r2SCAN+rVV10 gives the reaction C2F3O2* + H* → CF3COOH at a full inhibitor layer of CF3COOH (bound by CF3COOH + NH2* → C2O2F3* + NH3; 3.4 per nm²) on a-Si3N4 with 4.3 NH2/nm² and 4.3 NH/nm² (surface cell area 1.16 nm²) (remark: its edge-sharing tetrahedra may be unusually reactive; one patch of a glass that a learned potential made; the slab has a lower form) a d_N-Si (new bond, product state) of 1.80 angstrom. r2SCAN+rVV10 gives the reaction NH3(g) → NH2* + H* (dissociative adsorption) at two bonded surface atoms (bare Si and bare Si) on otherwise H-covered Si(110) (1.25 nm² cell) a r(N-Si), bond formed, in the product geometry of 1.73 angstrom and a r(H-Si), bond formed, in the product geometry of 1.50 angstrom.